DFT results

| compound | space group | case | theory | remark | result |
|---|---|---|---|---|---|
| SiCl4 adsorbed on amorphous Al2O3 with 7.2 F per nm² | - | coverage 0.90 per nm², intact | rev-vdW-DF2//r2SCAN+rVV10 | not checked against measurements; one small patch, and a learned potential made the glass; the surface is metastable, as it has a lower form | Ead (negative values indicate attraction to the surface) -0.52 eV |
| the gas-phase dissociative ionization e⁻ + Co(CO)(NO)(NCMe) → Co(CO)(NCMe)⁺ + NO + 2 e⁻ | - | NCMe: acetonitrile | r2SCAN-D4//ωB97X-D3(BJ) | not checked against measurements | thermochemical reaction threshold ΔE(0 K) 8.25 eV |
| F at the (114)[1-10] Σ9 STGB of bcc Mo | - | interstitial, 1.19 solute atoms per nm² | LAK + Landauer transport | the same calculation in r2SCAN missed its lab check on pure metals' clean boundaries | ΔγGB (specific resistance change from the clean GB) 0.064 fΩ m²; specific resistance 1.02 fΩ m²; mean probability of electron backscattering at the interface 54.7 %; Landauer conductance per unit cross-sectional area 0.5365 ×10¹⁵ S/m² |
| SiClI2* → SiI2* + Cl* step on the Ni-terminated δ-Ni2Si(100) slab (axes b < a < c) | - | - | rev-vdW-DF2 | not checked against measurements; a bond is so stretched that an adsorbate may be little more than its pieces | reaction energy with each species adsorbed separately -0.15 eV |
| β-Si3N4(0001) with 6.0 NH2/nm² and 6.0 NH/nm² | - | band of the bend of NH bonded to two Si (one mode per cell) at the reacting site before the step N-MoF5* + NH3 → N-MoF4(NH2)* + HF (earlier: MoF6 binds at N-H and loses F as HF; one surface proton had also moved), 1.5 nm² cell | r2SCAN+rVV10 | such values missed their lab check in r2SCAN+rVV10 | vibrational frequency in the harmonic approximation 1227 cm-1; harmonic frequency of the deuterated isotopologue (D replacing H) 1025 cm-1 |
| CoCl2(10-14) | - | top Co atom (originally bonded to 5 Cl) carrying 2 py (py = pyridine), 1.49 nm² cell | r2SCAN+rVV10 | - | atoms-in-molecules (AIM) Bader charge of Co 1.24 e; sum of the Bader charges of the ligands 0.23 e; Co atom outward displacement 1.57 angstrom; shortest cobalt–surface bond length 2.23 angstrom; number of surface bonds retained by the Co atom 2 |
| loss of a C atom from CCCCC* to the Si-terminated CoSi2(111) surface, leaving CCCC* + C* | - | - | r2SCAN+rVV10//rev-vdW-DF2 | not checked against measurements; the surface itself rearranges | reaction energy with each species adsorbed separately 0.80 eV |
| a-Si4O5N2 | - | one NH3 molecule, at one cell's bottleneck, in a ring of 8 Si, 4 N and 4 O atoms, centred 1.95 Å from the nearest atom of the undisturbed glass, closest contact H to O 2.32 Å | r2SCAN+rVV10 | a learned potential made the glass | distance covered in the barrier-crossing hop 2.2 angstrom; net displacement of the most displaced host atom in the barrier-crossing event 0.7 angstrom; migration energy Em for that individual jump from its shallower side, computed with coarser settings 0.35 eV; hopping barrier for that one jump from its deeper minimum, using coarser settings 0.37 eV |
| interstitial hydrogen near the Al2O3/Si(001) heterointerface | - | 1.5 Å into the amorphous Al2O3 from interface 2, the lower (001) face of Si against Al2O3, bonded to 1 O at charge +1, bonded to 1 Si at charge -1 | HSE | one site in one model | net magnetic moment (spin only) in charge state +1 0.00 Bohr magnetons; d(H–O), shortest bond of the H atom, q = +1 0.991 angstrom; IAO atomic charge of H for the defect in charge state +1 0.41 e |
| HfSiO4 | I41/amd | missing Si atom, charge -3, spin 1/2, about Cs symmetry, nucleus: O with 2 Hf at 2.05 to 2.13 Å and 1 O at 2.22 Å, with the most spin | HSE | this charge is never the stable one | isotropic part of the ¹⁷O hyperfine tensor -69.2 MHz; ¹⁷O axial hyperfine parameter b with A∥ = a + 2b -130 MHz; ¹⁷O quadrupole coupling constant -14.6 MHz; EFG asymmetry (Vxx − Vyy)/Vzz 0.27; Voronoi atomic spin population ρ 0.868 electrons; integrated s spin density inside the atomic PAW sphere 0.015 electrons |
| 4H-SiC | - | Co replacing Si, on the 2b site with 4 C neighbours at a mean 1.89 Å | HSE | this method missed its lab check | highest stable defect charge state 1 e; lowest value of q among the stable charge states -2 e |
| gaseous Ru(CO)(N2) | - | name: carbonyl(dinitrogen)ruthenium | ωB97X-D3(BJ) | - | r(Ru-C) 1.879 angstrom; central atom–ligand distance d(Ru–N) 2.048 angstrom; ∠C–Ru–N 180 degrees |